First-principles data

formula & space group & system & experiment & functional & remark & result \\
\hline
monoclinic Ga$_{10}$O$_{14}$S & C2/m & - & - & r2SCAN & - & magnetic moment 0.00 μB per atom \\
tetragonal Sc$_{2}$Hf$_{2}$ZrN$_{5}$ (scandium hafnium zirconium nitride) & I4/mmm & slab: large & - & RPBE & −0.58 eV on another face & adsorption energy of CO by RPBE -0.81 eV \\
(11$\bar{2}$3)-oriented rhombohedral Re$_{3}$Mo$_{3}$InTe$_{6}$Se$_{2}$ surface & R3 & - & - & r²SCAN+rVV10 & - & surface energy 0.51 J/m² \\
rhombohedral As$_{2}$Te$_{2}$S & R$\bar{3}$m & - & - & rev-vdW-DF2 & - & formation energy -0.07 eV per atom \\
Ac3AgS2 & Cmcm & - & - & r²SCAN+rVV10 & - & bulk modulus 65 GPa \\
monoclinic CuNbF$_{8}$ (copper niobium fluoride) & P2/c & - & - & r²SCAN+rVV10 & - & volume 12.7 Å³ per atom \\
cubic TaPtAl intermetallic & F$\bar{4}$3m & - & - & DD-r²SCANH with spin-orbit coupling & - & excess of the least direct gap over the band gap by DD-r2SCANH 0.07 eV \\
orthorhombic TiRh$_{3}$Al$_{2}$ intermetallic & Cmme & - & - & r²SCAN-L & - & density 8.16 g/cm³ \\
orthorhombic PbO (lead oxide) & Ibam & - & PbO (tetragonal, P4/nmm): band gap 1.9 eV (indirect) & G0W0 with spin-orbit coupling & - & computed band gap 3.02 eV \\
orthorhombic Sc$_{22}$MnGdTe$_{12}$Se$_{24}$ & Pmm2 & - & - & r²SCAN+rVV10 & - & volume 26.6 Å³ per atom \\
monoclinic Pm$_{32}$PN$_{31}$ & Cm & - & - & r2SCAN & 4f moments left out & magnetic moment 0.00 μB per atom \\
cubic TiSi$_{7}$C$_{8}$ & F$\bar{4}$3m & - & - & G0W0@r²SCAN & - & computed band gap by G0W0 2.75 eV \\
LiSbS2 & Pnma & - & - & rev-vdW-DF2 & - & density 3.62 g/cm³; energy above competing phases -12 meV/atom \\
cubic MgTiPt$_{2}$ intermetallic & Fm$\bar{3}$m & (111) face & - & PBEsol & - & surface energy 1.60 J/m² \\
orthorhombic Cu$_{2}$GeSe$_{3}$ & Imm2 & - & band gap 0.8 eV & HSE06 & - & computed band gap 0.15 eV \\
tetragonal Ba$_{22}$Rb$_{2}$Si$_{8}$O$_{39}$ & P4/m & - & - & r2SCAN & - & volume 17.1 Å³ per atom \\